Simulation summary

Experimentally, WO3 (P21/c) has an electron affinity of 6.4 eV. GGA-PBE predicts that the (100) facet of tetragonal tungsten trioxide (space group P4/ncc) (slab thickness = 10.7 Å) has a conduction band minimum below the vacuum level of 7.18 eV.

PBEsol+D3(BJ) predicts that a sheet of ordered InSe$_{0.5}$S$_{0.5}$ (space group P$\bar{3}$m1) (3 layers thick) (remark: doubtful) has a conduction band minimum below the vacuum level of 4.98 eV.

GGA-PBE predicts that the (11$\bar{2}$0) facet of Cu$_2$InAlSe$_4$ (space group P$\bar{3}$m1) (slab thickness = 5.9 Å) has a conduction band minimum below the vacuum level of 4.50 eV.

When HfO2 (phase not stated) is measured, the electron affinity is 2.7 eV. GGA-PBEsol gives the (010) surface of monoclinic HfO2 (space group P21/c) (10.3 Å film) (remark: doubtful: the cell's symmetry or starting geometry may have kept it from a lower structure) a conduction band minimum below the vacuum level of 1.70 eV.

WC predicts that the (11-20) surface of wurtzite AlP (space group P63mc) (5.8 Å film) has a conduction band minimum below the vacuum level of 4.54 eV.

r2SCAN+rVV10 gives the (110) facet of Cu$_4$OSe (space group P$\bar{4}$3m) (slab thickness = 13.2 Å) a conduction band minimum below the vacuum level of 4.76 eV.

GGA-PBEsol predicts that the (110) facet of B1 sodium hydride (slab thickness = 10.2 Å) has a conduction band minimum below the vacuum level of 1.30 eV.

HSE06@PBE gives the (010) facet of SiGe$_2$N$_4$ (space group P2$_1$/m) (slab thickness = 6.0 Å) a conduction band minimum below the vacuum level of 4.33 eV.

GGA-PBE gives a (010) film of CdHg$_2$Te$_3$ (~14 Å thick ({110} of the parent cubic lattice), outermost Te replaced by Se) a conduction band minimum below the vacuum level of 4.59 eV.

r²SCAN gives the (11$\bar{2}$0) facet of ordered In$_{0.5}$Al$_{0.5}$Sb (space group P3m1) (slab thickness = 8.9 Å) a conduction band minimum below the vacuum level of 3.83 eV.

r²SCAN gives a sheet of Y2Se3 (space group R-3m) (1 layer) a conduction band minimum below the vacuum level of 4.66 eV.

r²SCAN gives a sheet of In2TeSe (space group R3m) (1 layer) (remark: doubtful) a conduction band minimum below the vacuum level of 4.03 eV.

r²SCAN predicts that the (11-20) surface of GaAl2P3 (space group P3m1) (5.8 Å film) has a conduction band minimum below the vacuum level of 5.03 eV.

PBE+D4 predicts that the (11$\bar{2}$0) facet of ordered HgS$_{0.5}$Se$_{0.5}$ (space group P3m1) (slab thickness = 4.3 Å) has a conduction band minimum below the vacuum level of 4.15 eV.

PBE+D3(BJ) predicts that the (11$\bar{2}$0) facet of ordered Cs$_{0.5}$K$_{0.5}$Br (space group P$\bar{3}$m1) (slab thickness = 7.1 Å) has a conduction band minimum below the vacuum level of 1.56 eV.

rSCAN gives the (001) surface of Li4NH (space group I41/a) (7.4 Å film) a conduction band minimum below the vacuum level of 1.42 eV.